First-principles data

Task: estimate the r²SCAN+D3 result for amorphous Sb12Si7Se70.5S10.5 (remark: a learned potential made the glass; the network and its density may be an artifact of the potential).
Answer: calculated gap without tail states 1.715 eV

Q: What does HSE06 give for amorphous Sb16Ge8Si5Se71 (remark: a learned potential made the glass)?
A: The calculated gap without tail states is 2.300 eV.

Task: estimate the HSE06 result for amorphous antimony-selenium (21 at.% Sb and 79 at.% Se) (remark: a learned potential made the glass; the network and its density may be an artifact of the potential).
Answer: calculated gap without tail states 2.049 eV

Task: estimate the HSE06 result for amorphous Sb18Si10Se72 (remark: a learned potential made the glass; the network and its density may be an artifact of the potential).
Answer: calculated gap without tail states 2.273 eV